Calculated properties

Within SevenNet-l3i5 (machine-learned potential), BaCoRhSn₂ (space group P4/nmm, #129) is found to have a shear modulus (Hill average) of 18.77 GPa, a Young's modulus (Hill average) of 52.24 GPa, an elastic constant C11 of 120.9 GPa, an elastic constant C12 of 52.27 GPa, an elastic constant C13 of 70.87 GPa and an elastic constant C33 of 94.22 GPa. PdNi2CuIn2 (space group Cmmm) was studied in PET-OMat-S (machine-learned potential) (remark: without LO-TO splitting), where its highest zone-center phonon equals 248 cm⁻¹. Within rev-vdW-DF2, SnPb7Se4Te4 (space group Pm) (-0.8% biaxial strain in the (010) plane) (remark: doubtful: the gap is so narrow that the bands may be inverted) is found to have an electron effective mass of 0.13 electron masses. chalcopyrite CuInTe₂ was studied in r2SCAN, where its bulk modulus equals 49 GPa. Experiment gives it a bulk modulus of 36 GPa (chalcopyrite). Within HISS, Pt₂SSeSnTe₄ (space group Cm, #8) (+4.5% [001]/[010] shear strain) is found to have a density of states within about 0.2 eV of the Fermi level of 0.075 states/eV per atom. Within r2SCAN+D3(BJ), Pt₂SSe₅V (space group P3m1, #156) is found to have a magnetic moment of 0.15 μB per atom. Within SCAN, purple plague (AuAl2) (space group Fm-3m) (+2% biaxial strain in the (111) plane, other dimensions held) is found to have a density of states within about 0.2 eV of the Fermi level of 0.299 states/eV per atom, a mean Fermi velocity of 11.10 10⁵ m/s, an energy relative to the unstrained cell of 12.01 meV/atom and a mean in-plane stress, positive in tension of 5.292 GPa. Within PBEsol, Bi₂SSr₄ (space group I4/mmm, #139) is found to have a formation energy of -1.23 eV per atom.